First-principles data

| compound | system | method | remark | energy required to break the bond at T = 0 K [eV] |
|---|---|---|---|---|
| gas-phase bond fission of CCl2I yielding CCl2 + I | - | B2GP-PLYP-D3(BJ)//ωB97X-D3(BJ) | not checked against measurements | 1.71 |
| gas-phase dissociation AlMe2(O2CH) → AlMe(O2CH) + CH3 | - | B2GP-PLYP-D3(BJ)//ωB97X-D3(BJ) | not checked against measurements | 3.63 |
| the gas-phase dissociation SiCl2(OtBu) → SiCl2 + OtBu | - | ωB97M-V//ωB97X-D3(BJ) | not checked against measurements | 2.96 |
| reaction GeF2(NH2)(g) → GeF2(g) + NH2(g) | - | PBE0-D3(BJ)//ωB97X-D3(BJ) | not checked against measurements | 1.41 |
| gas-phase bond fission of NiCl(NH2) yielding Ni(NH2) + Cl | - | ωB97M-V//ωB97X-D3(BJ) | not checked against measurements | 4.20 |
| the gas-phase dissociation BMe2(NH2) → BMe(NH2) + CH3 | - | CCSD(T)//ωB97X-D3(BJ) | not checked against measurements | 4.41 |
| reaction AsH(CF3)(g) → AsH(g) + CF3(g) | - | r²SCAN-D4//ωB97X-D3(BJ) | not checked against measurements | 2.40 |
| gas-phase dissociation SiCl3(OPh) → SiCl3 + OPh | - | B2GP-PLYP-D3(BJ)//ωB97X-D3(BJ) | not checked against measurements; spin-contaminated | 4.38 |
| gas-phase dissociation nBu → C2H5 + C2H4 | parent molecule: butyl radical | B2GP-PLYP-D3(BJ)//ωB97X-D3(BJ) | not checked against measurements | 0.91 |
| gas-phase dissociation Si(OH)2(OEt)2 → Si(OH)(OEt)2 + OH | - | ωB97M-V//ωB97X-D3(BJ) | not checked against measurements | 5.94 |
| gas-phase dissociation RhMe(CO) → RhMe + CO | - | CCSD(T)//ωB97X-D3(BJ) | not checked against measurements; some of this molecule's thresholds have a large triples correction; a ground state's spin is unsure | 2.17 |
| the gas-phase dissociation TaCl2I → TaClI + Cl | - | CCSD(T)//ωB97X-D3(BJ) | not checked against measurements; a ground state's spin is unsure | 4.73 |
| the gas-phase dissociation Mo(OH) → Mo + OH | - | r²SCAN-D4//ωB97X-D3(BJ) | not checked against measurements | 3.54 |
| reaction VO(NH2)(g) → VO(g) + NH2(g) | - | B2GP-PLYP-D3(BJ)//ωB97X-D3(BJ) | not checked against measurements | 3.29 |
| gas-phase dissociation Pd(allyl)2 → Pd(allyl) + allyl | - | PBE0-D3(BJ)//ωB97X-D3(BJ) | not checked against measurements | 2.92 |
| the gas-phase dissociation CdBr → Cd + Br | - | ωB97M-V//ωB97X-D3(BJ) | not checked against measurements | 1.49 |
| the gas-phase dissociation CH3C≡CH → C2H + CH3 | parent molecule: propyne | ωB97M-V//ωB97X-D3(BJ) | not checked against measurements | 5.58 |
| gas-phase bond fission of CF3OCH3 yielding CH3OCF2 + F | parent molecule: methyl trifluoromethyl ether | B2GP-PLYP-D3(BJ)//ωB97X-D3(BJ) | not checked against measurements | 5.34 |
| the gas-phase dissociation C2F5Br → C2F5 + Br | parent molecule: bromopentafluoroethane | CCSD(T)//ωB97X-D3(BJ) | not checked against measurements | 2.91 |
| gas-phase dissociation Re(OMe) → Re + OCH3 | - | r²SCAN-D4//ωB97X-D3(BJ) | not checked against measurements | 2.98 |
| the gas-phase dissociation RuFCl2 → RuCl2 + F | - | PBE0-D3(BJ)//ωB97X-D3(BJ) | not checked against measurements | 3.27 |
| gas-phase bond fission of SiCl2(NiPr2) yielding SiCl(NiPr2) + Cl | - | ωB97M-V//ωB97X-D3(BJ) | not checked against measurements | 2.62 |
| reaction Ir(CO)(PF3)(g) → Ir(PF3)(g) + CO(g) | - | ωB97M-V//ωB97X-D3(BJ) | not checked against measurements | 1.91 |
| gas-phase dissociation ZnMe(OiPr) → ZnMe + OiPr | - | r²SCAN-D4//ωB97X-D3(BJ) | not checked against measurements | 3.65 |
| gas-phase dissociation GaCl(OiPr) → GaCl + OiPr | - | r²SCAN-D4//ωB97X-D3(BJ) | not checked against measurements | 1.62 |
| gas-phase dissociation GeMe2(OMe) → GeMe(OMe) + CH3 | - | CCSD(T)//ωB97X-D3(BJ) | not checked against measurements | 1.52 |
| the gas-phase dissociation TeCl2 → TeCl + Cl | - | B2GP-PLYP-D3(BJ)//ωB97X-D3(BJ) | not checked against measurements | 2.46 |
| gas-phase dissociation InH3(PMe3) → InH3 + PMe3 | - | B2GP-PLYP-D3(BJ)//ωB97X-D3(BJ) | not checked against measurements | 0.95 |
| reaction AlH(NH3)(g) → AlH(g) + NH3(g) | - | B2GP-PLYP-D3(BJ)//ωB97X-D3(BJ) | not checked against measurements | 0.50 |
| gas-phase bond fission of SO(OH)2 yielding SO2(OH) + H | parent molecule: sulfurous acid | CCSD(T)//ωB97X-D3(BJ) | not checked against measurements | 3.73 |
| the gas-phase dissociation CoF(OH) → Co(OH) + F | - | PBE0-D3(BJ)//ωB97X-D3(BJ) | not checked against measurements | 5.27 |
| Mo(C6H6)(g) dissociating to Mo(g) and C6H6(g) | - | PBE0-D3(BJ)//ωB97X-D3(BJ) | not checked against measurements | 0.94 |